Computed values

| formula | space group | system | method | remark | result |
|---|---|---|---|---|---|
| Ca2MgAsSb | Cmc21 | - | MS0 | - | orientationally averaged effective hole mass (harmonic average) 0.760 mₑ |
| Co2Ag (10-10) surface | P-3m1 | 4.5 Å slab | HISS | doubtful: it includes the strain energy of another functional's geometry | specific surface energy 1.25 J/m^2 |
| La2Rh4ZnGe3 | C222 | As_Ge (4-fold site), 1 of 9 replaced | r2SCAN | - | cell parameter a 6.040 Å; lattice constant b 6.043 Å; c 10.14 Å; avg. dopant–NN distance (4 neighbors) 2.512 Å; ΔV/V (per-atom volumes) -0.091 % |
| RhGa4 | P-421c | (101) surface, 7.9 Å film | r2SCAN | - | mean NN distance 2.495 Å; film thickness measured between the outermost atomic centers 6.277 Å; smallest interatomic separation 2.419 Å |
| Ni2Au3CuSn6 | P-31m | - | PBEsol | - | volume 19.5 Å³/atom |
| strontium tungsten oxide (SrWO4) | C2/c | Sn_W, 1 of 4 replaced | HSE06 | - | calculated widest DOS gap near the Fermi level EF 3.196 eV; calculated E_LUMO − E_HOMO 2.237 eV; net spin magnetisation per cell 2 Bohr magnetons; max. atomic spin moment ms 0.846 Bohr magnetons |
| TaVPd6 | P4/mmm | - | WC | - | density of states within about 0.4 eV of the Fermi energy 0.747 states/eV per atom; max. atomic spin moment ms 2.019 Bohr magnetons |
| Mg8La | - | thin (110)-oriented layer, approx. thickness: 14 Å, orientation: {100} (parent cubic basis), substitution: Ca for outermost Mg | PBEsol | - | density of states within about 0.2 eV of the Fermi energy 0.823 states/eV per atom |
| NbWS3Se | P2_1/m | freestanding sheet, 2-layer slab | rVV10 | - | density of states within about 0.2 eV of the Fermi energy 0.476 states/eV per atom |
| Zn3Ga2Si3N8 | Cmm2 | Zn_Ga× (next to 2 N), 32-site supercell | r²SCAN+D4 | doubtful | net spin magnetisation per cell 0.333 Bohr magnetons; max. atomic spin moment ms 0.133 Bohr magnetons |
| Mn3PtN | P-4m2 | O_i×, 40-atom cell, chemical potentials of the pure elements | HSE06 | doubtful: it includes the strain energy of another functional's geometry | E_form -0.07 eV |
| MgSc2Zn | P4/mmm | - | GAM | - | density of states within about 0.4 eV of the Fermi energy 0.925 states/eV per atom |